Computed values

YPt2Sn [Cmcm] was studied in DFT (r2SCAN), where its interband ε2 (0.5 eV) equals 35, its interband ε2 (0.75 eV) equals 35, its interband ε2 (1 eV) equals 31, its interband ε2 (1.25 eV) equals 31, its interband ε2 (1.5 eV) equals 23 and its interband ε2 (2 eV) equals 15.

FeNi2Zn [Pmmm] was studied in DFT (r2SCAN), where its volume equals 11.5 Å³ per atom.

Within DFT (r2SCAN), Y3RuAg2 [P4/mmm] is found to have an elastic constant (C11) of 141 GPa, an elastic constant (C12) of 54.1 GPa, an elastic constant (C13) of 61.7 GPa, an elastic constant (C33) of 117 GPa, an elastic constant (C44) of 36.0 GPa and an elastic constant (C66) of 31.6 GPa.

Mg2Pt8As [P4/mmm] was studied in DFT (r2SCAN), where its states at the Fermi level per eV per atom of its element (Pt 5d) equals 0.83, its states at the Fermi level per eV per atom of its element (As 4s) equals 0.027 and its states at the Fermi level per eV per atom of its element (As 4p) equals 0.25.